rev-vdW-DF2 on r2SCAN+rVV10 geometries run on amorphous ZrSiO4, reaction Zr-O + NH3 → Zr-NH2 + H-O of one molecule with one Zr-O bond, at one 1.98 Å bond picked for a low transition state, with the attacked Zr bonded to 6 O, and the leaving O to 2 Zr at an angle of 103° to the bond (remark: barely checked against measurements; a learned potential made the glass; other bonds change too; probably about 0.2 eV too low, to judge by coupled cluster on molecules; the search is unsure in glasses with a metal; the attacked bond doesn't fully break) finished: transition state energy ETS (referenced to the free gas and pristine glass) = 0.21 eV, activation energy relative to the molecule's lowest-energy state next to the bond = 1.27 eV
binary-encounter-Bethe (BEB) theory on G0W0 levels//ωB97X-D3(BJ) run on gaseous BMe2(OtBu), name: (tert-butoxy)dimethylborane (remark: not checked against measurements) finished: total ionisation cross section σ_ion for 12 eV electrons = 0.294 Å², total ionisation cross section σ_ion for 15 eV electrons = 2.04 Å², total ionisation cross section σ_ion for 20 eV electrons = 6.95 Å², total ionisation cross section σ_ion for 30 eV electrons = 14.2 Å², total ionisation cross section σ_ion for 50 eV electrons = 20.2 Å², total ionisation cross section σ_ion for 70 eV electrons = 21.5 Å²
r2SCAN ΔSCF run on 3C-GaP, Hᵢ-Cd_Ga pair, charge 0, atom: P with 3 Ga at 2.33 to 2.34 Å and 1 Cd at 2.44 Å, 2.4 Å from the defect (remark: such values missed their lab check, which had only other elements; one k-point can split like atoms by about 0.3 eV) finished: P 2p core-level binding energy shift from the defect-free crystal = -0.32 eV, initial-state contribution to the P 2p core-level shift relative to the perfect crystal = -0.33 eV, final-state contribution to the P 2p core-level shift relative to the perfect crystal = 0.01 eV
HSE06 band edges on the r2SCAN+rVV10 line-up run on short-circuited capacitor of tetragonal P4mm PbTiO₃(001) with O-terminated IrO₂(110) electrodes, 11 cation planes thick, ending in PbO, rutile IrO2 strained to fit the film, single domain (remark: this method missed its lab check; an electrode reconstructed; an interface reacted) finished: conduction-band offset from the electrode Fermi level (P away from the interface) = 1.82 eV, Φn (P pointing toward the interface) = 1.43 eV, hole barrier Φh at the interface with negative bound polarization charge = 1.11 eV, hole Schottky barrier height with polarization pointing toward the interface = 1.49 eV